Calculated properties

formula & symmetry & system & method & remark & result \\
\hline
GeSi$_5$ & Pmma & at 4.5 GPa & PBE & doubtful & electron band mass 0.26 m_0 \\
Se$_2$Te$_3$Zn$_5$ & I$\bar{4}$m2 & +1.5% uniaxial strain along [001] & Stillinger-Weber (force field) & - & average volume per atom 26.3 Å^3/atom \\
Fe9Co5Ni2 & P4/mmm & - & PBEsol & - & lattice parameter a 5.590 Å; lattice parameter c 5.641 Å; density 8.617 g/cm^3; mean distance to the closest neighbouring atom 2.423 Å; shortest Fe–neighbor distance in the first coordination shell 2.418 Å; largest Fe–ligand distance in the first coordination shell 2.437 Å \\
Bi$_2$STe$_2$ & R3m & - & LDA & - & lowest zone-center optical phonon frequency (negative if imaginary) 44.53 cm⁻¹ \\
HfO$_8$Ti$_3$ & Immm & +1.5% uniaxial strain along [010], other dimensions held & PBE & - & theoretical energy band gap 1.97 eV \\
Li2Zn2GaSb & Pm & -1.2% biaxial strain in the (001) plane & PBE & - & average volume per atom 18.2 Å^3/atom \\
La$_2$NiSi$_3$ & P$\bar{6}$m2 & on the lattice of Nd2NiSi3 & PBEsol & - & mean distance to the closest neighbouring atom 2.555 Å; ⟨d$_{NN}$⟩ (La site, 12-fold coordination) 3.090 Å \\
I$_2$Li$_4$Se$_2$Sr & P4/mmm & +1% uniaxial strain along [110] & RPBE & - & average volume per atom 30.9 Å^3/atom \\
PbNdZnTaO6 & F-43m & at 5 GPa & LAK & - & highest spin moment of any atom 2.947 μ_B \\
Ge$_5$Sn & I$\bar{4}$m2 & +1.5% uniaxial strain along [001] & PBE & - & average volume per atom 26.2 Å^3/atom \\
CaGa$_3$Ge$_3$H$_3$Sr$_2$ & R3 & - & PET-OMat-S+D3(BJ) (machine-learned potential) & - & average volume per atom 18.2 Å^3/atom \\
HfZrWC & P-6m2 & on the lattice of HfTiWC & r²SCAN & - & mean distance to the closest neighbouring atom 2.368 Å; ⟨d$_{NN}$⟩ (Zr site, 12-fold coordination) 3.052 Å \\